Simulation summary

Task: estimate the LAK result for ZrTaCSi (R3m).
Answer: D(E) averaged from about 0.2 eV below to about 0.2 eV above EF 0.575 states/eV per atom and mean Fermi velocity ⟨vF⟩ 4.553 10⁵ m/s

Q: What does PBE give for FePtMn (Imm2, orthorhombic) (remark: not the ground state; doubtful)?
A: The D(E) averaged from about 0.2 eV below to about 0.2 eV above EF is 0.838 states/eV per atom and the spin polarisation in the vicinity of the Fermi level is -17.34 %.